Calculations on the gas-phase dissociative ionization e⁻ + Si(CH2tBu)F3 → Si(CH2tBu)F2 + F⁺ + 2 e⁻ with CCSD(T)//ωB97X-D3(BJ) (remark: not checked against measurements) yield a thermochemical threshold Eth(0 K) of 24.41 eV. With transition-state theory on rev-vdW-DF2//r2SCAN+rVV10, we obtain for the reaction O-H* + O-SiH3* → (O)2SiH2* + H2 (later ligand exchange; following O-H* + SiH3(NiPr2) → O-SiH3* + HNiPr2; the grafted Si is bonded to one O of the surface) on α-cristobalite SiO2(101) with 4.9 single silanols per nm² (1.63 nm² cell) (remark: r2SCAN+rVV10 missed its lab check on barriers) a log10 of the barrier-crossing rate constant (k in s⁻¹) at 100 °C of -9.0, a log10 of the barrier-crossing rate constant (k in s⁻¹) at 200 °C of -4.8, a log10 of the barrier-crossing rate constant (k in s⁻¹) at 300 °C of -2.0 and a log10 of the barrier-crossing rate constant (k in s⁻¹) at 400 °C of 0.0. Calculations on an O atom (bonded to 1 In, 1 Ga and 2 Zn; 2.95 Å from the defect) at interstitial H (charge -1; as H on metal; nearest metals Ga at 1.7 Å, Zn at 1.7 Å, Ga at 2.5 Å, In at 3.5 Å and In at 3.6 Å) in amorphous mixed oxide of indium, gallium and zinc in the atomic proportions 2:3:1 with LAK on r2SCAN geometries (remark: such values missed their lab check; a learned potential made the glass; usually not the lowest form at this charge; includes a lasting rearrangement of the glass) yield a ¹⁷O QCC (C_Q) of -1.11 MHz. Calculations on a Ga atom (bonded to 5 O; 3.76 Å from the defect) at interstitial H (charge -1; as H on metal; nearest metals Ga at 1.6 Å, Ga at 2.3 Å, Ga at 3.0 Å, Ga at 3.1 Å and Ga at 3.2 Å) in amorphous Ga₂O₃ with HSE06 on r2SCAN geometries (remark: such values missed their lab check; a learned potential made the glass; usually not the lowest form at this charge) yield a C_Q (e²qQ/h) of ⁷¹Ga of 9.4 MHz. With HSE06 ΔSCF on r2SCAN geometries, we obtain for an As-on-B antisite defect paired with Be incorporated on the B sublattice (As_B–Be_B) in c-boron arsenide (charge +1, atom: B with 4 As at 2.05 to 2.07 Å, 3.5 Å from the defect) (remark: such values missed their lab check, which had only other elements; one k-point can split like atoms by about 0.3 eV) a B 1s core-level shift relative to the perfect crystal of 0.59 eV. With PBEsol, we obtain for diffusion of the Si vacancy along the coincidence interface of Si-terminated NiSi2(111) with Ta-terminated WC-type TaN(0001) (7:12 surface unit cells, twist angle 10.9°, in-plane strain in TaN of -1% and -1%) (remark: the same calculation in r2SCAN missed its lab check; an idealized interface) a defect segregation energy with respect to bulk NiSi₂ (negative = bound) of 0.04 eV. Calculations on an MFM capacitor at V = 0 (film: Pca21 Hf₀.₅Zr₀.₅O₂ (001), both electrodes: TiN (111) with Ti termination) (8 cation planes thick, ordered alloy, rock-salt TiN strained to fit the film, abrupt single-domain model, polarization counted from cubic fluorite, with 1/2 O added and 1/2 H added for each outermost cation at its top interface, polarized toward the top interface) with RPBE on r2SCAN+rVV10 geometries (remark: not checked against measurements; the reference film became distorted at an interface) yield a change in the top electron barrier on going from the stoichiometric to the off-stoichiometric interface of 0.61 eV. Calculations on an O atom (bonded to 3 Ga and 1 Zn; 3.11 Å from the defect) at an O vacancy holding two H (charge +2; as one H on metal and a hydroxyl; the missing O was bonded to 2 Ga and 1 Zn; nearest metals Ga at 1.7 Å, Zn at 2.0 Å, Ga at 2.5 Å, Zn at 2.9 Å and Ga at 3.1 Å) in amorphous oxide of Ga and Zn in the atomic ratio 2:1 with r²SCAN (remark: not checked against measurements; a learned potential made the glass; includes a lasting rearrangement of the glass; without the cell's charged background, about 0.2 eV higher per unit of positive charge; with the core hole its sign may differ) yield an initial-state contribution to the O 1s binding energy shift from the average over O atoms in the defect-free film of -0.20 eV and an initial-state contribution to the O 1s binding energy shift, referenced to the same atom with no defect present of -0.12 eV. With PBEsol on r2SCAN+rVV10 geometries, we obtain for a vacuum-separated Hf₀.₅Zr₀.₅O₂ (001) slab containing 3 cation planes and constructed from the non-centrosymmetric orthorhombic structure (space group Pca2_1) (c-axis polarization, alternating hafnium and zirconium planes, uptake of 1 OH⁻ per 26 Å² on the positive face and as many H⁺ on the negative face) (remark: not checked against measurements; the bare film is only metastable) a reaction energy relative to the bare film per pair of charges added to the surfaces, with uptake of H₂O (negative if favorable) of -3.255 eV. Calculations on Pb incorporated on the Zn sublattice (Pb_Zn) in zinc-blende ZnSe (F4̄3m) (energetically preferred configuration in each charge state) with r²SCAN (remark: not checked against measurements) yield a relaxation volume in charge state +2 with the Fermi level at the valence band maximum of 25.8 Å^3, a trace of the relaxation volume tensor for q = +2, EF at the CBM of 46.9 Å^3, a linear strain dependence of the formation energy under in-plane biaxial tension on (001), defect charge +2, Fermi level pinned at the valence band edge of -87 meV/% and a dE_f/dε (uniaxial stress ∥ [110], tensile ε > 0, q = +2, EF = E_VBM) of -44 meV/%. Calculations on the aqueous cleavage of the Ge-Ge bond of GeH2-Ge on an edge of a ten-atom cage cut from germanium and capped with H, as on a (100) face (a cluster model of germanium) by OH⁻ (3 further explicit waters, etchant at 1 mol/L, direct path with no adduct) with ωB97M-V/C-PCM//B3LYP-D4 (remark: this method missed its lab check; the change with temperature is unreliable; ωB97M-V's barriers for Ge and SiGe are far above those from measured etch rates) yield a decadic logarithm of the Eyring–Polanyi rate per bond in s⁻¹ at 80 °C with etchant at 1 mol dm⁻³ of -4.3. Calculations on a Ga atom (bonded to 4 O; 3.41 Å from the defect) at an O vacancy holding two H (charge +2; as one H on metal and a hydroxyl; the missing O was bonded to 2 Ga and 1 Zn; nearest metals Ga at 1.8 Å, Ga at 2.1 Å, Zn at 2.5 Å, Ga at 2.9 Å and Ga at 3.1 Å) in amorphous Ga-Zn oxide (Ga:Zn = 5:1) with r²SCAN (remark: such values missed their lab check; a learned potential made the glass; the sign means little, as η is near 1) yield a C_Q (e²qQ/h) of ⁷¹Ga of -23.0 MHz and a quadrupole asymmetry parameter η of 0.91.